Compound & Symmetry & Case & Theory & Remark & Result \\
\hline
CuSnO$_2$ & P4mm & - & PBE+D3(BJ) & - & lattice constant a 3.858 angstrom; c lattice constant 4.044 angstrom; mass density 5.909 g/cm3; mean nearest-neighbour distance 2.035 angstrom; shortest center-to-vertex distance in the Sn coordination polyhedron 2.261 angstrom; first-shell Sn bond distance (max.) 2.261 angstrom \\
Ti$_2$TaWN$_4$ & P3m1 & biaxially strained by -3% in the (0001) plane & PBE & - & electronic DOS in a window of about ±0.2 eV centered on the Fermi energy 0.382 states/eV per atom \\
Pb$_2$GaTaN$_4$ & P4mm & - & PBEsol & - & m$_e$* 0.19 m0 \\
NaAgH$_2$O$_2$ & P2$_1$2$_1$2 & +2% uniaxial strain parallel to [100] & PBEsol & - & energy difference ΔE with respect to the unstrained lattice 0.411 meV/atom; uniaxial stress (+ tensile, − compressive) 0.782 GPa \\
BiGaPAs & Pmm2 & - & PBEsol & - & wavenumber of the lowest-lying optical phonon at the Brillouin zone centre (negative if imaginary) 41.12 cm-1 \\
tungsten sulfoselenide (WSeS) & - & 2D slab, uniaxially strained by +0.75% along a shortest lattice vector & HSE06@PBE & doubtful & valence band maximum below the vacuum level 5.42 eV \\
KEuAu$_2$Al$_2$ & Cm & - & PBEsol+U & - & largest atomic spin magnetic moment 6.751 μB \\
Al3GaSe6 & R3 & - & r2SCAN & doubtful: it includes the strain energy of another functional's geometry & enthalpy of formation -0.81 eV per atom \\
graphane (CH) & P$\bar{3}$m1 & - & PBE+D3(BJ) & - & wavenumber of the lowest-lying optical phonon at the Brillouin zone centre (negative if imaginary) 1124 cm-1; mean electronic dielectric constant ε$_∞$ 3.498 \\
CGeSi$_4$ & Imm2 & -3% uniaxial strain parallel to [100] & SevenNet-l3i5 (machine-learned potential) & doubtful: it relaxed to a cell whose proportions differ from the given one's by over 8% & volume per atom 17.0 Å³ per atom \\
Mo3Fe3Sn2 & Amm2 & -2.4% uniaxial strain along [001] & PBE & - & calculated E$_{gap}$ 0.00 eV \\
NaLiCu2Se2 & P4mm & +3% uniaxial strain along [001] & GW (G₀W₀@PBE) & - & calculated E$_g$ (direct) 0.797 eV \\
AlBAs$_2$ & P$\bar{6}$m2 & - & PBE+D3(BJ) & doubtful & second-order elastic constant C$_{44}$ 8.93 GPa; isotropic Poisson ratio (VRH) 0.290 \\
Ga6AlAs7 & R3m & - & PBEsol & - & m$_e$* 0.03 m0 \\
PbSi3C4 & P3m1 & +1.5% uniaxial strain along [11-20], other dimensions held & GW (G₀W₀@PBEsol) & - & calculated E$_g$ (direct) 1.767 eV \\
LaMnAsBi & I4/mmm & - & vdW-DF-C09 & - & magnetic moment per atom 0.00 μB/atom \\